{"formula": "a regular Si-Si bond near the interface of nitrided SiO2 on Si(001)", "case": "1.2 Å into the Si from interface 1, total charge 0, reaction: Si-Si + H2O → Si-OH + H-Si", "xc": "r2SCAN", "remark": "one path at one site in one model; not checked against measurements", "E_a (forward) [eV]": 2.03, "E_a,rev [eV]": 1.46, "total-energy change from initial to final state [eV]": 0.57}
{"formula": "near-interface trivalent silicon (two Si back bonds, one O back bond), HfO₂/SiO₂ bilayer on Si(001)", "case": "0.6 Å into the Si from interface 1, the upper (001) face of Si against SiO2, total charge +1, reaction: Si-H + H on an anion → bare Si + H2", "xc": "r2SCAN", "remark": "one path at one site in one model; the same calculation in HSE06 missed its lab check", "E_a (forward) [eV]": 0.21, "E_a,rev [eV]": 0.24, "total-energy change from initial to final state [eV]": -0.03}
{"formula": "a-Al₂O₃/a-InGa₃Zn₂O₈ interface with a nearby oxygen vacancy", "case": "2.0 Å into the amorphous Al2O3 from interface 1, total charge +1, reaction: H in the O vacancy → the vacancy + H on a nearby anion", "xc": "HSE06", "remark": "one path at one site in one model; not checked against measurements", "E_a (forward) [eV]": 2.40}
{"formula": "N vacancy close to the Si₃N₄/GaN interface for the two polar orientations of GaN", "case": "3.9 Å into the GaN from interface 1, the Ga face, (0001), of GaN against Si3N4, total charge +2, reaction: H in the N vacancy → the vacancy + H on a nearby anion", "xc": "r2SCAN", "remark": "one path at one site in one model; a higher saddle may be missing; not checked against measurements", "E_a (forward) [eV]": 2.21}
{"formula": "a Ga dangling bond (backed by two As and one O) near the interface of Al2O3 on cation-terminated In0.5Ga0.5As(001)", "case": "0.5 Å into the In0.5Ga0.5As from interface 2, the lower cation-terminated (001) face of In0.5Ga0.5As against Al2O3, total charge +1, reaction: Ga-H + H in a bond of the channel → bare Ga + H2", "xc": "HSE06", "remark": "one path at one site in one model; the bonds that change differ from those named; not checked against measurements", "E_a (forward) [eV]": 0.85, "E_a,rev [eV]": 0.98, "total-energy change from initial to final state [eV]": -0.13}
{"formula": "threefold-coordinated C atom with one dangling bond and three Si neighbours, near the interface between SiO₂ and the polar (0001) and (000-1) faces of 4H-SiC (model no. 2)", "case": "0.8 Å into the 4H-SiC from interface 2, the C face, (000-1), of 4H-SiC against SiO2, total charge 0, reaction: C• + H2 → C-H + H", "xc": "r2SCAN+rVV10", "remark": "one path at one site in one model; the same calculation in HSE06 missed its lab check", "E_a (forward) [eV]": 0.79, "E_a,rev [eV]": 0.62, "total-energy change from initial to final state [eV]": 0.17}
{"formula": "an O vacancy near the interface of amorphous SiO2 on amorphous InGaZnO4 (model 2)", "case": "1.8 Å into the amorphous SiO2 from interface 1, total charge 0, reaction: Si-Si + H2O → Si-OH + H-Si", "xc": "HSE06", "remark": "one path at one site in one model; the bonds that change differ from those named; may include a change elsewhere in the stack; more than one step, with one saddle converged; not checked against measurements", "E_a (forward) [eV]": 0.49, "E_a,rev [eV]": 2.67}
{"formula": "an N dangling bond (backed by two Si) near the interface of nitrided SiO2 on Si0.75Ge0.25(110) strained to Si", "case": "0.3 Å into the amorphous SiO2 from interface 2, total charge +1, reaction: N-H → bare N + H in a nearby bond", "xc": "HSE06", "remark": "one path at one site in one model; the bonds that change differ from those named; a carrier stays in the bands, so the reacting atoms have another charge; not checked against measurements", "E_a (forward) [eV]": 3.24}
{"formula": "Si dangling orbital (•Si≡Ge2O) in the near-interface region of HfO₂/SiO₂ on (001)-oriented Si₀.₇₅Ge₀.₂₅ strained to the Si lattice", "case": "0.4 Å into the Si0.75Ge0.25 from interface 4, the lower (001) face of Si0.75Ge0.25 against SiO2, total charge +1, reaction: Si-H + H in a bond of the channel → bare Si + H2", "xc": "r2SCAN", "remark": "one path at one site in one model; the same calculation in HSE06 missed its lab check", "E_a (forward) [eV]": 1.22, "E_a,rev [eV]": 0.85, "total-energy change from initial to final state [eV]": 0.37}
{"formula": "near-interfacial oxygen vacancy in the Si₄O₅N₂/Si(001) system", "case": "1.9 Å into the amorphous Si4O5N2 from interface 1, total charge 0, reaction: among the atoms of Si-Si + H2O, a step that breaks Si-Si and O-H and forms Si-H and Si-H", "xc": "RPBE", "remark": "one path at one site in one model; a more direct path may be much lower; not checked against measurements", "E_a (forward) [eV]": 0.76, "E_a,rev [eV]": 0.60}
{"formula": "a-Al₂O₃/a-SiO₂ interface with a nearby oxygen vacancy", "case": "1.2 Å into the amorphous Al2O3 from interface 1, total charge +1, reaction: H in the O vacancy → the vacancy + H on a nearby anion", "xc": "HISS", "remark": "one path at one site in one model; an end point may not be fully relaxed; not checked against measurements", "E_a (forward) [eV]": 2.59, "E_a,rev [eV]": 0.91, "total-energy change from initial to final state [eV]": 1.68}
{"formula": "oxygen vacancy near the interface of (0001)-oriented GaN with Al₂O₃", "case": "2.7 Å into the amorphous Al2O3 from interface 1, the Ga face, (0001), of GaN against Al2O3, total charge 0, reaction: the O vacancy + H2 → 2 H on its cations", "xc": "RPBE", "remark": "one path at one site in one model; the reactants have a lower arrangement; not checked against measurements", "E_a (forward) [eV]": 0.07, "total-energy change from initial to final state [eV]": -1.78}
{"formula": "host Ga-O bond close to the interface of an amorphous HfO₂ film on amorphous InGa₃Zn₂O₈", "case": "1.6 Å into the amorphous InGa3Zn2O8 from interface 2, total charge 0, reaction: Ga-O + H2O → Ga-OH + H-O", "xc": "RPBE", "remark": "one path at one site in one model; not checked against measurements", "E_a (forward) [eV]": 2.55, "E_a,rev [eV]": 2.47, "total-energy change from initial to final state [eV]": 0.08}